Mo diffusion along the fcc Rh Σ3[1-10](111) STGB by DFT (PBEsol) (remark: the same calculation in r2SCAN missed its lab check) => segregation energy referenced to the solute's lowest-energy site in bulk Rh (negative values favor segregation) -0.06 eV